DFT results

crystal	symmetry	system	theory	remark	strain enthalpy (at 32.5% tensile strain) [meV/atom]
TaAl₃ (tantalum trialuminide)	I4/mmm	D022, uniaxial [001] tension under a fixed hydrostatic pressure of 8 GPa, all other stress components relaxed, stress and strain taken as increments from the hydrostatic state	DFT-r2SCAN	past the first instability in r2SCAN	896.3